1. monoclinic InGaZnO4 (P2/m), Ga-site Al adjacent to an O self-interstitial, with its cations ordered, net spin 1 μB at charge +1 and 0 μB at charge 0: hybrid DFT (HSE06) (remark: such barriers missed their lab check, and real ones can be far lower) classical electron capture barrier at charge +1 from the configuration coordinate diagram 0.09 eV
2. HfZrO4 (Pc), Hf-site W adjacent to a vacancy on the Zr sublattice, polar orthorhombic phase, Hf and Zr in alternate (001) planes, charge -1, spin 1/2, about C1 symmetry, nucleus: Hf with 7 O at 2.01 to 2.29 Å, 4.18 Å from the atom with the most spin: DD-PBE0 on HSE06 geometries (remark: this charge is never the stable one) atomic spin population (Voronoi partitioning) 0.007 electrons
3. AbbA BccB-stacked GaSe-type In2SeTe bilayer, upper layer Te-In-In-Se and lower layer Se-In-In-Te from the bottom, sites lettered from the bottom, anions in capitals: rev-vdW-DF2 with spin-orbit coupling (remark: not checked against measurements) VB edge position at Γ relative to E_vac on the upper side -5.475 eV, layer 1 character of the valence-band maximum (bottom layer = 1) 43 %, layer 2 character of the valence-band maximum (bottom layer = 1) 57 %, Γ-valley conduction band edge Ec relative to the vacuum level on the upper side -4.939 eV, layer-projected weight of the conduction band minimum (CBM) on layer 1 from the bottom 51 %, layer-projected weight of the conduction band minimum (CBM) on layer 2 from the bottom 49 %
4. Nb-doped MgZnO2 (Pmc2₁), 6.25% Nb_Zn, 1.3×10²¹ cm⁻³, ordered alloy, periodic array of neutral dopants, at the undoped r2SCAN lattice, no spin-orbit coupling: DFT (r2SCAN) (remark: not checked against measurements) E − E_VBM of the second-lowest majority-spin Nb d level in the conduction band, band average 5.06 eV, lower edge of the second-lowest majority-spin Nb d resonance in the conduction band relative to the valence band maximum 4.86 eV, top of the second-lowest spin-majority Nb d sub-band lying in the conduction band relative to the valence band maximum 5.55 eV, fractional occupancy of the second-lowest Nb d-derived level in the conduction band, majority spin 0.0 %, on-site Nb contribution to the second-lowest majority-channel Nb d state in the conduction band 60 %